DFT (r2SCAN) run on Co9TbSi2 [I41/amd, tetragonal] (remark: 4f moments left out) finished: d ln μ/d ln V of the magnetic moment μ = 1.18, inverse volume compressibility = 150 GPa
r2SCAN+U run on Mn3Cd2O8 [C2/m, monoclinic] finished: average partial charge on cadmium by Bader partitioning = 1.40 e, average partial charge on manganese by Bader partitioning = 2.00 e, average partial charge on oxygen by Bader partitioning = -1.10 e
DFT (r2SCAN) run on CuFe(NO)(CN)5 [I4mm] finished: mass density = 1.69 g/cm³
DFT (r2SCAN) run on ScIr4CuGa2 [P4/mmm] finished: volume = 14.1 Å³/atom